{"formula": "diamond cubic Si", "case": "complex of substitutional nitrogen and substitutional platinum, charge 0, spin 1/2, about C1 symmetry, nucleus: Si with 4 Si at 2.35 to 2.37 Å, 5.96 Å from the atom with the most spin", "xc": "r2SCAN on HSE06 geometries", "remark": "this charge is never the stable one", "Voronoi spin population of the atom [electrons]": 0.027}
{"formula": "m-HfO2", "case": "chromium atom occupying a hafnium lattice site, charge +2, spin 1, about C1 symmetry, nucleus: Hf with 7 O at 2.01 to 2.29 Å, 3.93 Å from the atom with the most spin", "xc": "HSE06", "remark": "hardly checked against measurements for such a metal; a lower, rearranged state exists; the isotropic part lacks core polarization", "smallest-magnitude principal value of the ¹⁷⁷Hf hyperfine tensor [MHz]": -8.43, "¹⁷⁷Hf HFC principal value Aii (second largest in magnitude) [MHz]": -9.02, "principal component of A(¹⁷⁷Hf) with the largest absolute value [MHz]": -9.60}
{"formula": "α-Al2O3", "sg": "R-3c", "case": "complex of a gallium atom occupying an aluminum lattice site and an aluminum monovacancy, net charge -3 e", "xc": "r2SCAN", "remark": "such values missed their lab check", "initial-state O 1s core-level shift ΔEB with respect to the perfect crystal for the atom at 2.7 Å from the defect centre [eV]": -1.13, "initial-state O 1s core-level shift ΔEB with respect to the perfect crystal for the atom at 3.0 Å from the defect centre [eV]": -1.91, "initial-state O 1s core-level shift ΔEB with respect to the perfect crystal for the atom at 3.2 Å from the defect centre [eV]": -2.16, "initial-state O 1s core-level shift ΔEB with respect to the perfect crystal for the atom at 3.5 Å from the defect centre [eV]": -2.21, "initial-state O 1s core-level shift ΔEB with respect to the perfect crystal for the atom at 3.8 Å from the defect centre [eV]": -0.67, "initial-state O 1s core-level shift ΔEB with respect to the perfect crystal for the atom at 4.1 Å from the defect centre [eV]": -2.16}
{"formula": "gas-phase dissociation AlMe(NMe3)⁺ → Al(NMe3)⁺ + CH3", "xc": "ωB97M-V//ωB97X-D3(BJ)", "remark": "not checked against measurements", "ΔE_diss(0 K) [eV]": 1.46}
{"formula": "tetragonal GeO2", "case": "complex of a germanium monovacancy and an interstitial hydrogen atom, charge -2, spin 1/2, about Cs symmetry, nucleus: Ge with 6 O at 1.77 to 1.96 Å, 4.34 Å from the atom with the most spin", "xc": "r2SCAN on HSE06 geometries", "remark": "the isotropic part lacks core polarization", "⁷³Ge isotropic HF parameter a [MHz]": 1.52, "⁷³Ge axial hyperfine parameter b (defined by A∥ = a + 2b) [MHz]": 0.01}
{"formula": "bixbyite In2O3", "sg": "Ia-3", "case": "complex of a germanium atom occupying an indium lattice site and an interstitial fluorine atom, charge +1, spin 1/2, on the In site with 6 O at a mean 2.18 Å, about C1 symmetry, nucleus: In with 1 F at 2.14 Å and 6 O at 2.14 to 2.29 Å, 2.29 Å from the atom with the most spin", "xc": "PBEsol on HSE06 geometries", "remark": "a lower, rearranged state exists", "NQCC of ¹¹⁵In [MHz]": -105, "Voronoi spin population of the atom [electrons]": -0.003}
{"formula": "surface reaction BCl_ads + H_ads → HCl_ads + B_ads on Ni(111)", "xc": "optB88-vdW//rev-vdW-DF2", "remark": "not checked against measurements", "reaction energy for separately adsorbed reactants and products [eV]": 2.13}
{"formula": "gaseous SiMe3(CH2tBu)⁺", "case": "doublet, cation of: trimethyl(neopentyl)silane", "xc": "ωB97X-D3(BJ)", "zero-point energy EZP [eV]": 7.092}
{"formula": "gas-phase dissociative electron attachment e⁻ + P(vinyl) → P⁻ + C2H3", "xc": "ωB97M-V//ωB97X-D3(BJ)", "remark": "not checked against measurements", "Eth (thermochemical, 0 K) [eV]": 2.98}
{"formula": "GaN (space group P63mc) doped with 1.2×10²¹ cm⁻³ Te (2.78% of the N sublattice)", "case": "neutral dopants arranged periodically, fixed undoped r2SCAN cell, without spin-orbit interaction", "xc": "HSE06 on r2SCAN geometries", "remark": "not checked against measurements", "electron Fermi energy referenced to the conduction band edge [eV]": 1.303}
{"formula": "OH-terminated α-cristobalite SiO2(101), 4.9 single SiOH/nm²", "case": "reaction O-H* + SiMe3Cl → O-SiMe2Cl* + CH4 (first ligand exchange), lateral cell area of 1.63 nm²", "xc": "transition-state theory on HSE06-D3(BJ)//r2SCAN+rVV10", "remark": "r2SCAN+rVV10 missed its lab check on barriers; a lower path may exist; other bonds change too", "log10 of the reaction rate per free site in s⁻¹ from the gas at 1 Torr and 100 °C": -17.2, "log10 of the reaction rate per free site in s⁻¹ from the gas at 1 Torr and 200 °C": -13.5, "log10 of the reaction rate per free site in s⁻¹ from the gas at 1 Torr and 300 °C": -11.1, "log10 of the reaction rate per free site in s⁻¹ from the gas at 1 Torr and 400 °C": -9.3, "log10(k/s⁻¹) from the adsorbed state at 100 °C": -13.1, "log10(k/s⁻¹) from the adsorbed state at 200 °C": -7.8}
{"formula": "isolated neutral As–Zr atom pair", "case": "lowest-lying state found, classical elastic scattering, repulsive part of the interaction, vs. relative kinetic energy", "xc": "scalar-relativistic PBE0", "remark": "not checked against measurements", "MTCS at 100 eV [Å²]": 4.52, "MTCS at 300 eV [Å²]": 2.78, "MTCS at 1000 eV [Å²]": 1.47, "MTCS at 3000 eV [Å²]": 0.789}
{"formula": "SiHCl3 adsorbed on Si0.5Ge0.5(100)-(2×1), with one H on each dimer atom", "case": "coverage 0.82 per nm², intact", "xc": "r2SCAN+rVV10", "remark": "not checked against measurements; one random arrangement of the alloy", "E_ads (negative for stable adsorption) [eV]": -0.31}
{"formula": "sphalerite ZnSe", "case": "complex of an interstitial hydrogen atom and an interstitial hydrogen atom, ground-state configuration in each charge state", "xc": "r2SCAN", "remark": "not checked against measurements", "relaxation volume in charge state 0 [Å3]": 6.7, "minimum dE_f/dε over defect orientations for biaxial tensile strain in the (001) plane, charge state 0 [meV/%]": -29, "maximum dE_f/dε over defect orientations for biaxial tensile strain in the (001) plane, charge state 0 [meV/%]": -19, "strain derivative of the defect formation energy for uniaxial stress along [110] (tensile strain positive), charge state 0, minimum over defect orientations [meV/%]": -15, "maximum ∂E_form/∂ε over orientations, uniaxial tension along [110] with lateral relaxation, charge state 0 [meV/%]": -10}
{"formula": "SiMe3(NHSiMe3) adsorbed on a free monolayer of MoS2", "case": "coverage 0.72 per nm², intact", "xc": "HSE06-D3//r2SCAN+rVV10", "remark": "not checked against measurements", "E_ads (negative for stable adsorption) [eV]": -0.85}
{"formula": "F on O's site in amorphous InGaZnO4", "case": "Fermi level at the conduction band minimum, against ½F2 and ½O2", "xc": "HISS", "remark": "a learned potential made the glass; not checked against measurements; some sites trap no further electrons; some of its traps are shallow in r2SCAN, and may ionise in a larger cell", "std. dev. of formation energy over sites, q = -1 [eV]": 0.80}
{"formula": "(110) surface of tungsten carrying 0.9 Cl per nm² on the terrace", "case": "etch step *WCl5 + *Cl → WCl6(g) (the W is an adatom, and takes Cl from the terrace), A = 1.13 nm² per surface cell", "xc": "RPBE//r2SCAN+rVV10", "remark": "not checked against measurements", "product desorption energy, starting from its lowest-energy adsorption mode found [eV]": 1.52}
{"formula": "short-circuited Ru(0001)/Pca2_1-Hf0.5Zr0.5O2(111)/Ru(0001) heterostructure", "case": "6 cation planes thick, ordered alloy, hcp Ru strained to fit the film, abrupt single-domain model, polarization counted from cubic fluorite, with La in place of all the outermost cations and 1/2 O removed for each outermost cation at its top interface, polarized away from the top interface", "xc": "r2SCAN+rVV10", "remark": "not checked against measurements", "Φn(top interface) − Φn(stoichiometric top interface) [eV]": 0.63}
{"formula": "reaction Ru(C6H6)(chd)* → Ru(cyclo[CCHCHCHCHCH])(chd)* + H* on Ru(10-11)", "case": "chd: 1,3-cyclohexadiene", "xc": "optB88-vdW//rev-vdW-DF2", "remark": "the same calculation in rev-vdW-DF2 missed its lab check", "barrier height from the adsorbed reactant to the transition state [eV]": 0.70, "transition-state level on the energy profile, with the gas-phase reactant as zero [eV]": -1.19}
{"formula": "reaction W((CH3)3CN)2(N(CH3)2)2(g) + 2 SiH3CH3(g) → WSi2(s) + 2 CH3C(CH2)CH3(g) + 2 CH3NCH2(g) + 2 HCN(g) + 7 H2(g)", "xc": "RPBE//rev-vdW-DF2", "remark": "this method missed its lab check, putting depositions too far uphill", "ΔE_rxn (electronic) [eV]": 6.21, "reaction free energy at 200 °C with each gas at 1 bar [eV]": -1.47, "reaction free energy at 300 °C with each gas at 1 bar [eV]": -2.80, "reaction free energy at 400 °C with each gas at 1 bar [eV]": -4.15}
{"formula": "amorphous In-Zn mixed oxide with a molar In-to-Zn ratio of 1:5", "case": "O atom (bonded to 1 In and 3 Zn; 3.98 Å from the defect) at interstitial H (charge -1; as a hydroxyl; nearest metals Zn at 2.4 Å, Zn at 2.4 Å, Zn at 2.6 Å, Zn at 2.8 Å and Zn at 2.9 Å)", "xc": "HSE06 on r2SCAN geometries", "remark": "such values missed their lab check; a learned potential made the glass; it may ionize in a larger cell; metals trap two of the electrons, and in HSE06 such forms are almost never as stable as charge +1; includes a lasting rearrangement of the glass", "oxygen-17 quadrupolar coupling C_Q [MHz]": -1.66}
{"formula": "Si substituting for Al at the coincidence interface of Al3Sc(111) with Ta-terminated WC-type TaN(0001)", "case": "0.87 nm² of interface per solute atom, surface cell ratio 1:4, relative rotation 0°, residual TaN strain -1.6% / -1.6%", "xc": "RPBE", "remark": "not checked against measurements; an idealized interface, with no sites tried inside the TaN", "minimum segregation energy over all sites, relative to a substitutional site in bulk Al3Sc (negative if bound) [eV]": -0.28}
{"formula": "hexagonal La2O3", "sg": "P-3m1", "case": "interstitial H, net spin 1 μB at charge 0 and 0 μB at charge -1, in a metastable form at charge 0", "xc": "DD-r2SCAN", "remark": "one charge is never the lowest (negative U); such values missed their lab check", "emission FWHM at 0 K for electron capture in charge state 0 [eV]": 0.52}
{"formula": "CH3C(O)CHC(C)O(ads) → CH3C(O)CHCC(ads) + O(ads) on Si-terminated CoSi2(111)", "xc": "rev-vdW-DF2", "remark": "not checked against measurements; the surface itself rearranges", "reaction energy for separately adsorbed reactants and products [eV]": 0.28}